AlPd5Ge (P4/mmm) | optB88-vdW | density of states within about 0.2 eV of the Fermi level: 0.323 states/eV per atom
AlNi2Pt (I-4m2) | MACE-MPA-0 (machine-learned potential) | formation energy: -0.55 eV/atom
Ga2PdPtTi2 (P-6m2), at p = 4 GPa | DFT-r2SCAN (remark: without LO-TO splitting) | highest zone-center phonon: 308 cm-1
lonsdaleite Ge, uniaxial ε_[1-100] = +2%, ε⊥ = 0 | DFT-r2SCAN | lowest optical phonon at the zone centre (negative if imaginary): 57.05 cm⁻¹
Al8Au3Ni (Pm-3m) | DFT-r2SCAN | calculated band gap: 0.00 eV
SnMn2 (I4/mmm) | HISS (remark: doubtful) | elastic constant C11: 28.91 GPa | elastic constant C12: 38.28 GPa | elastic constant C13: 59.03 GPa | elastic constant C33: 69.94 GPa | elastic constant C44: 43.33 GPa
CoFeMn2As8 (C2/m) | DFT-PBEsol | energy of mixing from MnFeAs4 and MnCoAs4 in the P2/m structure: 1.753 meV/atom | Poisson's ratio (Hill average): 0.207 | longitudinal speed of sound in a polycrystal: 6.056 km/s | transverse speed of sound in a polycrystal: 3.681 km/s | elastic Debye temperature: 490.8 K
La2Pd2GeAs (P-6m2), at 1 GPa | HSEsol+SOC | calculated band gap: 0.00 eV
ZnNi2V (P4/mmm) | DFT-PBEsol | density of states within about 0.2 eV of the Fermi level: 0.652 states/eV per atom | mean Fermi velocity: 3.755 10⁵ m/s | shear modulus (Hill average): 85.54 GPa | Young's modulus (Hill average): 224.2 GPa | elastic constant C11: 335.7 GPa | elastic constant C12: 95.15 GPa
In2SbTe (P4/mmm) | PET-OMAD-S (machine-learned potential) | lowest optical phonon at the zone centre (negative if imaginary): 15.40 cm⁻¹
NaAg3ZrTe4 (P-43m) | AK13 | mean electronic relative permittivity: 5.378 | long-wavelength refractive index (mean over directions): 2.319 | birefringence (extraordinary less ordinary index): 0.000
In4HgSb4S (R3m), +1% [1-100] uniaxial strain | CHGNet 0.3.0 (machine-learned potential) | energy relative to the unstrained cell: -0.167 meV/atom | uniaxial stress, positive in tension: 0.069 GPa
AlInCu2S3Se (P1) | r2SCAN+D3(BJ)+SOC | volume: 20.2 Å³/atom
TiNbZn6 (P4/mmm) | DFT-r2SCAN | density: 7.519 g/cm³ | mean distance to the nearest neighbour: 2.742 Å | lattice constant a: 3.891 Å | lattice constant c: 7.774 Å | mean distance from the Ti site to its 12 nearest neighbours: 2.743 Å
NaAcSbH (P-6m2), -1% uniaxial strain along [0001] | rVV10 | volume: 24.0 Å³/atom
ThCaRb2Te4 (P2/m) | MACE-MPA-0 (machine-learned potential) | lowest optical phonon at the zone centre (negative if imaginary): 43.60 cm⁻¹